First-principles data

formula & space group & observed & theory & ΔEf [eV per atom] \\
\hline
ZnO & F-43m & ZnO (zincite, P63mc): formation enthalpy = -348.28 kJ/mol (298 K) & PBE+D3(BJ) & -1.42 \\